trigonal MgZn3O4 [P3m1], +0.8% axial strain in the [1-100] direction by DFT (LDA) → lattice constant a 3.230 Å, c-axis lattice parameter 10.22 Å, crystallographic density Dx 5.145 g/cc, average nearest-neighbor distance 1.952 Å, smallest first-neighbour distance of oxygen 1.942 Å, longest O bond length in the first coordination shell 1.964 Å
monoclinic WPt6Al6 [Cm], under biaxial strain of -1% in the (001) plane by DFT-r2SCAN → near-Fermi-level density of states (DOS, window half-width ≈ 0.4 eV) 0.377 states/eV per atom